Computed values

Formula; Space group; Case; experiment; Functional; Remark; Result
ZrWN2 (zirconium tungsten nitride); P-6m2, No. 187; -; -; WC; -; "density of states within about 0.2 eV of the Fermi level 0.373 states/eV per atom; mean Fermi velocity 6.436 10⁵ m/s"
α′-Ag3In; Pm-3m; -; -; PBE; -; "density of states within about 0.2 eV of the Fermi level 0.289 states/eV per atom; mean Fermi velocity 12.68 10⁵ m/s"
Pt4GeSi3; Pm, No. 6; [010] axis strained uniaxially by +0.5%; -; PBEsol; -; "density of states within about 0.2 eV of the Fermi level 0.230 states/eV per atom; energy relative to the unstrained cell 0.168 meV/atom; uniaxial stress, positive in tension 0.611 GPa"
tungsten hemiboride; I4/mcm, No. 140; (001)-plane biaxial strain: -1%; -; PBE; -; "density of states within about 0.2 eV of the Fermi level 0.559 states/eV per atom; energy relative to the unstrained cell 4.138 meV/atom; mean in-plane stress, positive in tension -5.457 GPa"
Mg2PdZn intermetallic; P4/mmm, No. 123; [001] axis strained uniaxially by +1%; -; revTPSS; -; density of states within about 0.2 eV of the Fermi level 0.308 states/eV per atom
HfNb3N4 (hafnium niobium nitride); Imm2, No. 44; (100)-plane biaxial strain: +2%; -; PBEsol; -; "density of states within about 0.2 eV of the Fermi level 0.348 states/eV per atom; energy relative to the unstrained cell 16.80 meV/atom; mean in-plane stress, positive in tension 12.45 GPa"
Si5C3Ge2; R3m; at 2.5 GPa; -; PBEsol; doubtful: the k-mesh, or the interpolation on it, may be too coarse; density of states within about 0.2 eV of the Fermi level 0.205 states/eV per atom
GaAlNSb; P3m1, No. 156; -; -; LAK; -; density of states within about 0.2 eV of the Fermi level 0.229 states/eV per atom
NbTi2Al6 intermetallic; C222, No. 21; -; -; r2SCAN; -; density of states within about 0.2 eV of the Fermi level 0.975 states/eV per atom
YAu4In intermetallic; F-43m, No. 216; -; -; PW91; doubtful; density of states within about 0.2 eV of the Fermi level 0.151 states/eV per atom
ZrHfMo2Si4; Pmm2; -; -; PBE; -; density of states within about 0.2 eV of the Fermi level 0.593 states/eV per atom
TiWCN; R3m, No. 160; -; -; LDA; -; "density of states within about 0.2 eV of the Fermi level 0.337 states/eV per atom; mean Fermi velocity 6.281 10⁵ m/s"
ScTaB2 (scandium tantalum boride); Pmn21, No. 31; -; -; LDA; -; density of states within about 0.2 eV of the Fermi level 0.523 states/eV per atom
TaMo2N3 (tantalum molybdenum nitride); P-3m1, No. 164; P = 6 GPa; -; PBEsol; -; density of states within about 0.2 eV of the Fermi level 0.545 states/eV per atom
CdSnO2 (cadmium tin oxide); P4/nmm, No. 129; P = 4.5 GPa; -; PBE; -; density of states within about 0.2 eV of the Fermi level 0.199 states/eV per atom
δ-hafnium(III) nitride; -; -; shear modulus 202 GPa (cubic), Young's modulus 420 GPa (ceramic, 298 K, 5% porosity), C11 679 GPa (rock salt), C12 119 GPa (rock salt); PBE; -; "density of states within about 0.2 eV of the Fermi level 0.314 states/eV per atom; mean Fermi velocity 10.59 10⁵ m/s; shear modulus (Hill average) 160.5 GPa; Young's modulus (Hill average) 402.0 GPa; elastic constant C11 583.4 GPa; elastic constant C12 113.8 GPa"
IrCoNi2Si4 (iridium cobalt nickel silicide); Pm, No. 6; -; -; PBE; -; density of states within about 0.2 eV of the Fermi level 0.356 states/eV per atom
K2TaBiS6 (potassium tantalum bismuth sulfide); P4/mmm, No. 123; same cell size and shape as K2TaNbS6; -; LDA; doubtful; density of states within about 0.2 eV of the Fermi level 0.443 states/eV per atom
NaAu2Ag2P4 (sodium gold silver phosphide); P-3m1, No. 164; -; -; LDA; -; density of states within about 0.2 eV of the Fermi level 0.403 states/eV per atom
Na2TaNbS6 (sodium tantalum niobium sulfide); P4/m, No. 83; P = 6 GPa; -; r2SCAN; -; density of states within about 0.2 eV of the Fermi level 0.147 states/eV per atom
α-nickel sulphide; -; initial space group P63mc; -; r2SCAN; -; "density of states within about 0.2 eV of the Fermi level 0.640 states/eV per atom; mean Fermi velocity 3.402 10⁵ m/s; energy relative to the P-3m1 structure 0.00 meV/atom"
IrCoAl2 intermetallic; P4/mmm, No. 123; [001] axis strained uniaxially by +3.6%; -; PBEsol; -; "density of states within about 0.2 eV of the Fermi level 0.359 states/eV per atom; mean Fermi velocity 3.920 10⁵ m/s; spin polarisation near the Fermi level 33.67 %; largest spin moment on one atom 0.296 μB; energy relative to the unstrained cell 11.59 meV/atom; uniaxial stress, positive in tension 6.999 GPa"
MoSi4C5; P3m1; +2.4% uniaxial strain along [11-20]; -; PBE; -; density of states within about 0.2 eV of the Fermi level 0.161 states/eV per atom
cobaltous sulfide; P4/nmm, No. 129; same cell size and shape as FeS; -; PBE+D3(BJ); -; "density of states within about 0.2 eV of the Fermi level 0.849 states/eV per atom; mean Fermi velocity 2.944 10⁵ m/s; spin polarisation near the Fermi level 38.42 %; largest spin moment on one atom 0.361 μB; Drude plasma energy (mean over directions) 3.970 eV; Drude plasma energy (in the basal plane) 4.745 eV"